First-principles data

formula	space group	system	theory	remark	substitution energy [eV]
Br1 Cl3 Pd1 Tl2	Amm2	Se substituting for Br, sublattice concentration 1/4	r2SCAN meta-GGA	doubtful: the run may have ended in a false, metastable or unconverged electronic or spin state	1.83
Al5 Au1 La1 Pt1	Imm2	Sr substituting for La, sublattice concentration 1/4	r2SCAN meta-GGA	-	0.61
Ge2 O1 Sc4	I4/mmm	Si substituting for Ge, sublattice concentration 1/10	HSE06 hybrid DFT	doubtful: the cells may differ in a second way, such as a distortion that only some of them made, so their differences needn't come from the stated change	0.22
ordered Ga$_{0.25}$Al$_{0.75}$Sb	Pm	Pb substituting for Ga, sublattice concentration 1/4	HSE06 hybrid DFT	doubtful: it includes the strain energy of another functional's geometry	1.35
CaMg2Pd9	P4/mmm	Pt substituting for Pd (site 3 of 4), 1 in 18	mBEEF	doubtful: it includes the strain energy of another functional's geometry	-0.21
Mo1 S8 Ti1 W2	Pmm2	P substituting for S (next to 2 Mo and 1 W), sublattice concentration 1/32	r2SCAN meta-GGA	doubtful: it includes the strain energy of another functional's geometry	1.82
A15 V$_{3}$Sb	-	Pb substituting for Sb, sublattice concentration 1/8	r2SCAN meta-GGA	-	1.73
D03 Fe$_{3}$Ge	-	Mn substituting for Ge, sublattice concentration 1/8	PET-OMat-S (machine-learned potential)	-	0.63
C1 N1 Ti3 Zn1	P$\bar{3}$m1	Se substituting for C, sublattice concentration 1/8	r2SCAN meta-GGA	-	2.31
Ca1 Ga2 Pt2 Sc1	P$\bar{3}$m1	Hf substituting for Sc, sublattice concentration 1/6	TM	doubtful: it includes the strain energy of another functional's geometry	0.17
sudovikovite (platinum(IV) selenide)	-	Pb substituting for Pt, sublattice concentration 1/9	r2SCAN+D3(BJ)	-	1.10
Co5 Pt7	Cm	Ir substituting for Co (site 4 of 5), sublattice concentration 1/15	r2SCAN+rVV10	doubtful: it includes the strain energy of another functional's geometry	0.41